DFT results

[PET-OMAD-S (machine-learned potential)] Lu3InP (Pm-3m) (remark: without LO-TO splitting): highest phonon wavenumber at q = 0 (without LO–TO splitting) = 392 cm-1